With G₀W₀@r2SCAN + r2SCAN relaxation energies, we obtain for a Pd interstitial defect (Pd(i)) in Si2CN4 (Aea2, orthorhombic) (remark: a lower state may be missing; less sure for a partly filled d or f shell; the host's gap may be too narrow; not converged with the cell's size; not checked against measurements) a transition level above valence band (+1/0) of 2.82 eV.